{"formula": "ScAlO3", "sg": "R-3", "xc": "DFT-r2SCAN", "average second-order on-site IFC of Sc atoms [N/m]": 292, "average second-order on-site IFC of Al atoms [N/m]": 286, "average second-order on-site IFC of O atoms [N/m]": 235}
{"formula": "In4S3", "sg": "Pnnm", "xc": "r2SCAN+rVV10", "average second-order on-site IFC of In atoms [N/m]": 96, "average second-order on-site IFC of S atoms [N/m]": 95}
{"formula": "calcium palladium niobium oxide Ca2PdNbO6", "sg": "P21/m", "xc": "DFT-r2SCAN", "average second-order on-site IFC of Ca atoms [N/m]": 120, "average second-order on-site IFC of Pd atoms [N/m]": 345, "average second-order on-site IFC of Nb atoms [N/m]": 429, "average second-order on-site IFC of O atoms [N/m]": 179}
{"formula": "LaPdSbO6", "sg": "P312", "xc": "DFT-r2SCAN", "average second-order on-site IFC of La atoms [N/m]": 143, "average second-order on-site IFC of Pd atoms [N/m]": 630, "average second-order on-site IFC of Sb atoms [N/m]": 564, "average second-order on-site IFC of O atoms [N/m]": 218}
{"formula": "Ba7Ga(BO3)6", "sg": "R-3", "xc": "DFT-r2SCAN", "average second-order on-site IFC of Ba atoms [N/m]": 88, "average second-order on-site IFC of Ga atoms [N/m]": 181, "average second-order on-site IFC of B atoms [N/m]": 556, "average second-order on-site IFC of O atoms [N/m]": 264}
{"formula": "Li5CrCl8", "sg": "Cmmm", "xc": "r2SCAN+U", "average second-order on-site IFC of Li atoms [N/m]": 26, "average second-order on-site IFC of Cr atoms [N/m]": 230, "average second-order on-site IFC of Cl atoms [N/m]": 71}
{"formula": "calcium niobium oxide Ca2Nb2O7", "sg": "C2/m", "xc": "DFT-r2SCAN", "average second-order on-site IFC of Ca atoms [N/m]": 143, "average second-order on-site IFC of Nb atoms [N/m]": 672, "average second-order on-site IFC of O atoms [N/m]": 224}
{"formula": "Ag4O5Te", "sg": "I4/m", "xc": "DFT-r2SCAN", "average second-order on-site IFC of Ag atoms [N/m]": 66, "average second-order on-site IFC of Te atoms [N/m]": 590, "average second-order on-site IFC of O atoms [N/m]": 174}
{"formula": "Ag2In2Te3Se", "sg": "C2", "xc": "r2SCAN+rVV10", "average second-order on-site IFC of Ag atoms [N/m]": 50, "average second-order on-site IFC of In atoms [N/m]": 118, "average second-order on-site IFC of Te atoms [N/m]": 110, "average second-order on-site IFC of Se atoms [N/m]": 112}
{"formula": "calcium indium arsenide Ca3In2As4", "sg": "Pnnm", "xc": "r2SCAN+rVV10", "average second-order on-site IFC of Ca atoms [N/m]": 70, "average second-order on-site IFC of In atoms [N/m]": 120, "average second-order on-site IFC of As atoms [N/m]": 109}
{"formula": "MgC2S2O6F6", "sg": "R-3", "xc": "r2SCAN+rVV10", "average second-order on-site IFC of Mg atoms [N/m]": 168, "average second-order on-site IFC of C atoms [N/m]": 773, "average second-order on-site IFC of S atoms [N/m]": 1281, "average second-order on-site IFC of O atoms [N/m]": 406, "average second-order on-site IFC of F atoms [N/m]": 282}
{"formula": "intermetallic La3Pt4", "sg": "R-3", "xc": "DFT-r2SCAN", "average second-order on-site IFC of La atoms [N/m]": 86, "average second-order on-site IFC of Pt atoms [N/m]": 60}
{"formula": "Cl2Cu2O6SrTe2", "sg": "P21", "xc": "DFT-r2SCAN", "average second-order on-site IFC of Sr atoms [N/m]": 83, "average second-order on-site IFC of Cu atoms [N/m]": 203, "average second-order on-site IFC of Te atoms [N/m]": 453, "average second-order on-site IFC of Cl atoms [N/m]": 51, "average second-order on-site IFC of O atoms [N/m]": 216}
{"formula": "CrP2S7", "sg": "C2", "xc": "r2SCAN+rVV10", "average second-order on-site IFC of Cr atoms [N/m]": 163, "average second-order on-site IFC of P atoms [N/m]": 319, "average second-order on-site IFC of S atoms [N/m]": 152}
{"formula": "AsBe2Ge2P3", "sg": "C2", "xc": "DFT-r2SCAN", "average second-order on-site IFC of Be atoms [N/m]": 143, "average second-order on-site IFC of Ge atoms [N/m]": 225, "average second-order on-site IFC of As atoms [N/m]": 199, "average second-order on-site IFC of P atoms [N/m]": 207}
{"formula": "silver chromium zirconium sulfide AgCrZrS4", "sg": "Imma", "xc": "DFT-r2SCAN", "average second-order on-site IFC of Ag atoms [N/m]": 64, "average second-order on-site IFC of Cr atoms [N/m]": 156, "average second-order on-site IFC of Zr atoms [N/m]": 140, "average second-order on-site IFC of S atoms [N/m]": 136}